Within DFT (r2SCAN), a neutral Bi interstitial in La6P3As2Bi (C2/m) (36-atom cell) is found to have a largest shift of a host atom of 2.474 Å. Within r²SCAN+D3(BJ)-ATM, Ta3Nb2TiC6 (P1) is found to have a density of states within about 0.4 eV of the Fermi level of 0.317 states/eV per atom. Within hybrid DFT (HSE06), Sc substituting for Nb in A15 Nb3Al (Pm-3n) (1 in 24) is found to have a density of states within about 0.4 eV of the Fermi level of 0.808 states/eV per atom. Within MACE-MPA-0+D3(BJ) (machine-learned potential), Hg₂Zn₃Se₄Te (R3m, no. 160) is found to have an elastic constant C44 of 11.83 GPa, a Poisson's ratio (Hill average) of 0.366, a longitudinal speed of sound in a polycrystal of 3.339 km/s, a transverse speed of sound in a polycrystal of 1.535 km/s and an elastic Debye temperature of 172.6 K.